HSE06 on r2SCAN geometries predicts that a Ga atom (bonded to 5 O at 1.88 to 2.01 Å) in amorphous In-Ga-Zn oxide (In:Ga:Zn = 3:1:1) (defect-free, quenched sample 3) (remark: such values missed their lab check; a learned potential made the glass) has a quadrupole coupling C_Q of ⁷¹Ga of -11.8 MHz. LAK on r2SCAN geometries gives a Ga atom (bonded to 5 O; 3.74 Å from the defect) at an O vacancy (charge 0; the missing O was bonded to 2 In, 1 Ga and 1 Zn; nearest metals In at 2.0 Å, In at 2.1 Å, Ga at 2.4 Å, Zn at 2.4 Å and In at 3.2 Å) in amorphous InGaZnO$_{4}$ (a-InGaZnO$_{4}$) (remark: such values missed their lab check; a learned potential made the glass) a quadrupole coupling C_Q of ⁷¹Ga of 11.0 MHz. HSE06 on r2SCAN geometries gives a Ga atom (bonded to 5 O; 2.39 Å from the defect) at an O vacancy (charge +2; the missing O was bonded to 3 Ga; nearest metals Ga at 2.1 Å, Ga at 2.4 Å, Ga at 3.0 Å, Ga at 3.2 Å and Ga at 3.5 Å) in amorphous Ga$_{2}$O$_{3}$ (a-Ga$_{2}$O$_{3}$) (remark: such values missed their lab check; a learned potential made the glass; the structure isn't a minimum in HSE06; includes a lasting rearrangement of the glass) a quadrupole coupling C_Q of ⁷¹Ga of 21.2 MHz. LAK on r2SCAN geometries predicts that a Ga atom (bonded to 5 O; 3.20 Å from the defect) at interstitial H (charge +1; as a hydroxyl; nearest metals In at 2.4 Å, Ga at 2.6 Å, In at 2.7 Å, In at 2.9 Å and Ga at 3.2 Å) in amorphous In-Ga oxide (In:Ga = 3:1) (remark: such values missed their lab check; a learned potential made the glass) has a quadrupole coupling C_Q of ⁷¹Ga of 23.4 MHz. LAK on r2SCAN geometries gives a Ga atom (bonded to 4 O; 3.87 Å from the defect) at an O vacancy holding one H (charge +1; as H on metal; the missing O was bonded to 1 In and 2 Ga; nearest metals Zn at 2.0 Å, In at 2.3 Å, Ga at 2.7 Å, Ga at 3.1 Å and Ga at 3.4 Å) in amorphous In-Ga-Zn oxide (In:Ga:Zn = 1:4:1) (remark: such values missed their lab check; a learned potential made the glass; includes a lasting rearrangement of the glass) a quadrupole coupling C_Q of ⁷¹Ga of 17.7 MHz. HSE06 on r2SCAN geometries predicts that a Ga atom (bonded to 5 O; 2.46 Å from the defect) at interstitial H (charge -1; as a hydroxyl; nearest metals Ga at 2.3 Å, Ga at 2.4 Å, Ga at 2.5 Å, In at 2.5 Å and In at 2.8 Å) in amorphous oxide with a metal composition of In:Ga:Zn = 2:3:1 (remark: such values missed their lab check; a learned potential made the glass; it may ionize in a larger cell; metals trap two of the electrons, and in HSE06 such forms are almost never as stable as charge +1) has a quadrupole coupling C_Q of ⁷¹Ga of 18.2 MHz. HSE06 on r2SCAN geometries gives a Ga atom (bonded to 4 O; 3.97 Å from the defect) at interstitial H (charge +1; as a hydroxyl; nearest metals In at 2.7 Å, Ga at 2.9 Å, In at 2.9 Å, Ga at 3.2 Å and Ga at 3.3 Å) in amorphous oxide with a metal composition of In:Ga:Zn = 1:2:1 (remark: such values missed their lab check; a learned potential made the glass; includes a lasting rearrangement of the glass; the sign means little, as η is near 1) a quadrupole coupling C_Q of ⁷¹Ga of 18.3 MHz. HSE06 on r2SCAN geometries gives a Ga atom (bonded to 4 O; 3.85 Å from the defect) (the higher in coupling of 2 such) at interstitial H (charge +1; as a hydroxyl; nearest metals Ga at 2.5 Å, Ga at 2.5 Å, Zn at 2.6 Å, Zn at 2.9 Å and Ga at 3.1 Å) in gallium zinc oxide (amorphous, 5 Ga per 1 Zn) (remark: such values missed their lab check; a learned potential made the glass) a quadrupole coupling C_Q of ⁷¹Ga of 18.5 MHz.